DFT results

According to r2SCAN, SrNdON (P4/nmm) has a formation energy of -2.2 eV per atom.